crystal & symmetry & system & theory & result \\
\hline
GeSi$_{15}$C$_{16}$ & No. 156 & - & HSE06+D3 & calculated band gap with SOC 2.79 eV; mass per unit volume 3.51 g cm⁻³; signed distance to the hull of all other phases (positive above) 27 meV atom⁻¹ \\
AgIn8GaAl6O24 & P-6m2 & - & r2SCANh & calculated band gap with SOC 1.65 eV; mass per unit volume 6.15 g cm⁻³; signed distance to the hull of all other phases (positive above) 60 meV atom⁻¹ \\
Sr16CuHf15O45F3 & R3 & - & hybrid DFT (HSE06) & calculated band gap with SOC 3.33 eV \\
TiHf$_{29}$O$_{32}$N$_{18}$ & No. 8 & - & hybrid DFT (HSE06) & calculated band gap with SOC 1.32 eV \\
Be$_{8}$Ag$_{16}$Ge$_{7}$TeO$_{32}$ & No. 5 & - & hybrid DFT (HSE06) & calculated band gap with SOC 1.80 eV; mass per unit volume 6.41 g cm⁻³; signed distance to the hull of all other phases (positive above) 57 meV atom⁻¹ \\
MoW$_{2}$Ta$_{3}$LaS$_{12}$ & No. 11 & gap: HSE06, wavelength: 343, thickness: 500 & HSE06 (with r2SCAN's spin-orbit coupling added) & calculated band gap with SOC 1.31 eV; calculated lowest direct gap minus fundamental gap (SOC included) 0.01 eV \\
Mg3Zn8AlTe12 & P1 & - & HSEsol & calculated band gap with SOC 1.14 eV; mass per unit volume 5.08 g cm⁻³; signed distance to the hull of all other phases (positive above) 56 meV atom⁻¹ \\
Ga$_{7}$In$_{7}$Ag$_{13}$IO$_{28}$ & No. 143 & - & HSEsol & calculated band gap with SOC 1.47 eV; mass per unit volume 7.40 g cm⁻³; signed distance to the hull of all other phases (positive above) 62 meV atom⁻¹ \\
Sn$_{11}$Ge$_{12}$TeO$_{48}$ & No. 65 & - & B3LYP & calculated band gap with SOC 1.89 eV; mass per unit volume 6.44 g cm⁻³; signed distance to the hull of all other phases (positive above) 112 meV atom⁻¹ \\
Be8Ge8BiP15 & P1 & - & r2SCANh & calculated band gap with SOC 1.23 eV; mass per unit volume 3.84 g cm⁻³; signed distance to the hull of all other phases (positive above) 39 meV atom⁻¹ \\
Al$_{11}$Cu$_{12}$TlTe$_{12}$S$_{12}$ & No. 1 & - & B3LYP & calculated band gap with SOC 1.89 eV; mass per unit volume 4.55 g cm⁻³; signed distance to the hull of all other phases (positive above) 66 meV atom⁻¹ \\
PbCa$_{3}$Sr$_{4}$S$_{8}$ & No. 166 & - & hybrid DFT (HSE06) & calculated band gap with SOC 3.02 eV \\
Mo$_{8}$In$_{15}$BiO$_{48}$ & No. 35 & - & hybrid DFT (HSE06) & calculated band gap with SOC 1.92 eV; mass per unit volume 6.48 g cm⁻³ \\
Cd$_{11}$Si$_{4}$O$_{18}$F$_{2}$ & No. 99 & - & hybrid DFT (HSE06) & calculated band gap with SOC 2.57 eV; mass per unit volume 5.96 g cm⁻³; signed distance to the hull of all other phases (positive above) 29 meV atom⁻¹ \\
CdAg$_{16}$Ca$_{7}$Te$_{16}$ & No. 10 & - & HSEsol & calculated band gap with SOC 0.70 eV; mass per unit volume 6.54 g cm⁻³; signed distance to the hull of all other phases (positive above) 13 meV atom⁻¹ \\
Sn$_{11}$HgLi$_{8}$Br$_{32}$ & No. 12 & - & HSEsol & calculated band gap with SOC 2.77 eV; mass per unit volume 4.21 g cm⁻³; signed distance to the hull of all other phases (positive above) 48 meV atom⁻¹ \\
Rb3Zn4GaF12 & I4mm & - & hybrid DFT (HSE06) & calculated band gap with SOC 5.50 eV \\
PbGe$_{12}$Si$_{11}$O$_{48}$ & No. 5 & - & hybrid DFT (HSE06) & calculated band gap with SOC 4.57 eV \\
Sn$_{7}$Ti$_{8}$CuF$_{48}$ & No. 83 & - & hybrid DFT (HSE06) & calculated band gap with SOC 1.53 eV \\
Al$_{8}$GaIn$_{7}$As$_{16}$ & No. 81 & - & hybrid DFT (HSE06) & calculated band gap with SOC 1.48 eV \\
K$_{9}$Cs$_{3}$B$_{24}$O$_{40}$Br$_{4}$ & No. 8 & - & hybrid DFT (HSE06) & calculated band gap with SOC 6.32 eV \\
Bi16Ge2Si10O49 & P1 & - & hybrid DFT (HSE06) & calculated band gap with SOC 2.53 eV; mass per unit volume 6.76 g cm⁻³; signed distance to the hull of all other phases (positive above) 39 meV atom⁻¹ \\
AuNa$_{23}$Si$_{12}$O$_{36}$ & No. 1 & - & hybrid DFT (HSE06) & calculated band gap with SOC 4.70 eV; signed distance to the hull of all other phases (positive above) 15 meV atom⁻¹ \\
GaBe$_{8}$Mg$_{7}$S$_{16}$ & No. 3 & - & r2SCANh & calculated band gap with SOC 1.75 eV; mass per unit volume 2.36 g cm⁻³; signed distance to the hull of all other phases (positive above) 97 meV atom⁻¹ \\
normal spinel Mg2SnO4 & Fd-3m & - & hybrid DFT (HSE06) & calculated band gap with SOC 3.82 eV; signed distance to the hull of all other phases (positive above) 40 meV atom⁻¹ \\
PbSr$_{7}$S$_{8}$ & No. 123 & - & hybrid DFT (HSE06) & calculated band gap with SOC 2.47 eV \\
Sr12PbBi5PtSc5O36 & P1 & - & r2SCANh & calculated band gap with SOC 2.14 eV; mass per unit volume 6.69 g cm⁻³; signed distance to the hull of all other phases (positive above) 14 meV atom⁻¹ \\
Zr$_{2}$ThN$_{4}$ & No. 62 & - & hybrid DFT (HSE06) & calculated band gap with SOC 1.19 eV; signed distance to the hull of all other phases (positive above) 27 meV atom⁻¹ \\
Al$_{2}$Mg$_{15}$LiTe$_{18}$ & No. 2 & - & hybrid DFT (HSE06) & calculated band gap with SOC 2.87 eV \\
In$_{7}$Sc$_{2}$K$_{7}$O$_{16}$ & No. 160 & - & hybrid DFT (HSE06) & calculated band gap with SOC 2.82 eV \\
Bi12RhTa2ReO28 & P1 & - & hybrid DFT (HSE06) & calculated band gap with SOC 1.88 eV; mass per unit volume 9.12 g cm⁻³; signed distance to the hull of all other phases (positive above) 37 meV atom⁻¹ \\
WTi$_{2}$Cr$_{3}$O$_{16}$ & No. 2 & - & hybrid DFT (HSE06) & calculated band gap with SOC 2.96 eV \\